Crystal  Case  Functional  Remark  E_seg relative to a substitutional site in bulk NiAl (negative if bound) [eV]
Cu substituting for Al at the Σ7 (321)[-111] symmetric tilt grain boundary in CsCl-type NiAl  Al substitutional site, 2.1 Å off the boundary plane, 1 solute/0.92 nm²  r2SCAN  not checked against measurements  -0.37